r2SCAN+rVV10 gives CsCuThTe3 [Cmcm] a theoretical density of 6.25 g/cc, a formation energy ΔEcp relative to the most competing phases of -42 meV/atom and an E_coh of 4.32 eV atom⁻¹. r2SCAN gives TiVRuGa [F-43m] a theoretical density of 7.80 g/cc, a formation energy ΔEcp relative to the most competing phases of 66 meV/atom, an E_coh of 5.13 eV atom⁻¹ and an electronic DOS g(EF) of 0.71 per eV per atom. r2SCAN gives CaAlAcO4 [I4mm] a formation energy per atom of -3.43 eV atom⁻¹. r2SCAN predicts that HfMoO4(SeO3) [P3] has a mean atomic volume of 18.2 A^3/atom. r2SCAN+U predicts that Li3Ni2Fe3O8 [Immm] has a magnetic moment per atom of 0.00 Bohr magnetons per atom. HISS predicts that Li2ZnBO2(BO3) [Cmc21] has a calculated HISS band gap of 6.08 eV and an offset of the lowest direct gap above the band gap calculated with HISS of 0.18 eV. r2SCAN predicts that Hf4Rh7Si6 [Im-3m] has a magnetic moment per atom of 0.00 Bohr magnetons per atom. r2SCAN predicts that ZrV2Sn [Fm-3m] has a theoretical density of 7.15 g/cc, a formation energy ΔEcp relative to the most competing phases of -49 meV/atom and an E_coh of 4.94 eV atom⁻¹.